Simulation summary

CuAu-ordered AlAs2In in P-4m2, #115 was studied in r2SCAN+rVV10 and r2SCAN, where its largest shear thickness coupling k2 equals 0.0 %, its largest clamped film e31f equals 0.04 C/m² and its largest harvesting figure equals 0 GPa. EuLiPSe4 in Ama2, #40 was studied in PBEsol+U, where its largest shear thickness coupling k2 equals 12.3 %, its largest clamped film e31f equals 0.76 C/m² and its largest harvesting figure equals 6.4 GPa.